Calculated properties

When SrMg2Ga2N4 (Cm) is calculated with r2SCAN, the elastic stiffness C11 is 209 GPa, the elastic stiffness C12 is 68.5 GPa, the elastic stiffness C13 is 103 GPa, the elastic stiffness C22 is 265 GPa, the elastic stiffness C23 is 70.8 GPa and the elastic stiffness C33 is 209 GPa.
When Ba$_{5}$(BO$_{3}$)$_{3}$Cl (C222$_{1}$, no. 20) is calculated with r2SCAN, the elastic stiffness C11 is 130 GPa, the elastic stiffness C12 is 44.5 GPa, the elastic stiffness C13 is 52.4 GPa, the elastic stiffness C22 is 94.6 GPa, the elastic stiffness C23 is 50.9 GPa and the elastic stiffness C33 is 95.4 GPa.
We ran r2SCAN and PBEsol+U on La6MnSn2S14 (P3) and found that its elastic stiffness C11 is 101 GPa, its elastic stiffness C12 is 36.5 GPa, its elastic stiffness C13 is 48.2 GPa, its elastic stiffness C33 is 70.0 GPa, its elastic stiffness C44 is 35.8 GPa and its elastic stiffness C14 is -2.9 GPa.
We ran r2SCAN on Zr$_{2}$Pd$_{2}$InSb (I-42d, no. 122) and found that its elastic stiffness C11 is 192 GPa, its elastic stiffness C12 is 93.2 GPa, its elastic stiffness C13 is 93.5 GPa, its elastic stiffness C33 is 188 GPa, its elastic stiffness C44 is 64.5 GPa and its elastic stiffness C66 is 64.4 GPa.
We ran r2SCAN+rVV10 and r2SCAN on KSmGeSe$_{4}$ (P2$_{1}$, no. 4) and found that its elastic stiffness C11 is 65.8 GPa, its elastic stiffness C12 is 15.0 GPa, its elastic stiffness C13 is 12.1 GPa, its elastic stiffness C22 is 62.1 GPa, its elastic stiffness C23 is 10.4 GPa and its elastic stiffness C33 is 37.0 GPa.
We ran r2SCAN on BiWSbO$_{6}$ (C2, no. 5) and found that its elastic stiffness C11 is 97.2 GPa, its elastic stiffness C12 is 24.9 GPa, its elastic stiffness C13 is 50.2 GPa, its elastic stiffness C22 is 86.0 GPa, its elastic stiffness C23 is 10.5 GPa and its elastic stiffness C33 is 169 GPa.
We ran r2SCAN+rVV10 and r2SCAN on AuCN (gold cyanide) (P6mm, no. 183) and found that its elastic stiffness C11 is 35.3 GPa, its elastic stiffness C12 is 14.7 GPa, its elastic stiffness C13 is 15.3 GPa, its elastic stiffness C33 is 773 GPa and its elastic stiffness C44 is 1.9 GPa.
We ran r2SCAN on rhombohedral neodymium aluminum borate and found that its elastic stiffness C11 is 400 GPa, its elastic stiffness C12 is 210 GPa, its elastic stiffness C13 is 105 GPa, its elastic stiffness C33 is 257 GPa, its elastic stiffness C44 is 74.7 GPa and its elastic stiffness C14 is 22.8 GPa.
When Nd$_{4}$MnOSe$_{6}$ (P6$_{3}$mc, no. 186) is calculated with r2SCAN and PBEsol+U, the elastic stiffness C11 is 111 GPa, the elastic stiffness C12 is 55.6 GPa, the elastic stiffness C13 is 45.8 GPa, the elastic stiffness C33 is 129 GPa and the elastic stiffness C44 is 28.4 GPa.
We ran r2SCAN+U and HSE06 on CoRh$_{2}$TiO$_{6}$ (R3, no. 146) and found that its elastic stiffness C11 is 325 GPa, its elastic stiffness C12 is 174 GPa, its elastic stiffness C13 is 186 GPa, its elastic stiffness C33 is 276 GPa, its elastic stiffness C44 is 97.6 GPa and its elastic stiffness C14 is -17.4 GPa.
We ran r2SCAN on CsH$_{2}$F$_{3}$ (P2$_{1}$2$_{1}$2$_{1}$, no. 19) and found that its elastic stiffness C44 is 3.4 GPa, its elastic stiffness C55 is 4.5 GPa and its elastic stiffness C66 is 4.2 GPa.
We ran r2SCAN+U and HSE06 on Mn$_{2}$ZrF$_{8}$ (I-4, no. 82) and found that its elastic stiffness C11 is 99.7 GPa, its elastic stiffness C12 is 53.7 GPa, its elastic stiffness C13 is 50.6 GPa, its elastic stiffness C33 is 148 GPa, its elastic stiffness C44 is 36.5 GPa and its elastic stiffness C66 is 55.3 GPa.
When K4CuV5O15Cl (P4) is calculated with r2SCAN and HSE06, the elastic stiffness C11 is 124 GPa, the elastic stiffness C12 is 58.8 GPa, the elastic stiffness C13 is 20.1 GPa, the elastic stiffness C33 is 33.4 GPa, the elastic stiffness C44 is 13.9 GPa and the elastic stiffness C66 is 37.2 GPa.
We ran r2SCAN+rVV10 and r2SCAN on Ba3Sr3Sb4As2 (P-62m) and found that its elastic stiffness C11 is 59.5 GPa, its elastic stiffness C12 is 28.3 GPa, its elastic stiffness C13 is 21.6 GPa, its elastic stiffness C33 is 58.6 GPa and its elastic stiffness C44 is 23.1 GPa.
We ran r2SCAN on α-zinc borate phosphate and found that its elastic stiffness C44 is 29.7 GPa, its elastic stiffness C55 is 47.1 GPa, its elastic stiffness C66 is 24.8 GPa, its elastic stiffness C15 is 10.4 GPa, its elastic stiffness C25 is 8.1 GPa and its elastic stiffness C35 is -14.6 GPa.
We ran r2SCAN+rVV10 and r2SCAN on YAgTe$_{2}$ (P-42$_{1}$m, no. 113) and found that its elastic stiffness C11 is 69.7 GPa, its elastic stiffness C12 is 34.1 GPa, its elastic stiffness C13 is 38.5 GPa, its elastic stiffness C33 is 64.0 GPa, its elastic stiffness C44 is 27.0 GPa and its elastic stiffness C66 is 38.7 GPa.
We ran r2SCAN on Yb4OCl6 (P63mc) and found that its elastic stiffness C11 is 72.6 GPa, its elastic stiffness C12 is 38.7 GPa, its elastic stiffness C13 is 30.7 GPa, its elastic stiffness C33 is 76.1 GPa and its elastic stiffness C44 is 15.1 GPa.
When MgNb$_{3}$O$_{8}$ (Cm, no. 8) is calculated with PBEsol+U, the elastic stiffness C11 is 211 GPa, the elastic stiffness C12 is 113 GPa, the elastic stiffness C13 is 93.1 GPa, the elastic stiffness C22 is 316 GPa, the elastic stiffness C23 is 77.3 GPa and the elastic stiffness C33 is 290 GPa.
When NaLaCoWO$_{6}$ (P2$_{1}$, no. 4) is calculated with r2SCAN+U and HSE06, the elastic stiffness C11 is 228 GPa, the elastic stiffness C12 is 95.5 GPa, the elastic stiffness C13 is 108 GPa, the elastic stiffness C22 is 218 GPa, the elastic stiffness C23 is 98.6 GPa and the elastic stiffness C33 is 208 GPa.
When W$_{2}$TeSe$_{3}$ (P3m1, no. 156) is calculated with r2SCAN+rVV10 and r2SCAN, the elastic stiffness C11 is 187 GPa, the elastic stiffness C12 is 36.8 GPa, the elastic stiffness C13 is 11.4 GPa, the elastic stiffness C33 is 48.2 GPa, the elastic stiffness C44 is 16.7 GPa and the elastic stiffness C14 is 0.0 GPa.
When SrCaLaSbO$_{6}$ (Pc, no. 7) is calculated with r2SCAN, the elastic stiffness C44 is 73.5 GPa, the elastic stiffness C55 is 63.3 GPa, the elastic stiffness C66 is 70.7 GPa, the elastic stiffness C15 is -1.1 GPa, the elastic stiffness C25 is 10.8 GPa and the elastic stiffness C35 is -14.1 GPa.
When CaLaMo$_{2}$O$_{8}$ (I-4, no. 82) is calculated with r2SCAN+U and HSE06, the elastic stiffness C11 is 172 GPa, the elastic stiffness C12 is 97.4 GPa, the elastic stiffness C13 is 56.5 GPa, the elastic stiffness C33 is 136 GPa, the elastic stiffness C44 is 32.9 GPa and the elastic stiffness C66 is 30.7 GPa.
When Mg$_{2}$MnSnO$_{6}$ (R3, no. 146) is calculated with r2SCAN+U and HSE06, the elastic stiffness C11 is 337 GPa, the elastic stiffness C12 is 125 GPa, the elastic stiffness C13 is 118 GPa, the elastic stiffness C33 is 308 GPa, the elastic stiffness C44 is 116 GPa and the elastic stiffness C14 is -0.2 GPa.
We ran r2SCAN on Zn2SnSiN4 (I-4) and found that its elastic stiffness C11 is 254 GPa, its elastic stiffness C12 is 136 GPa, its elastic stiffness C13 is 147 GPa, its elastic stiffness C33 is 257 GPa, its elastic stiffness C44 is 132 GPa and its elastic stiffness C66 is 124 GPa.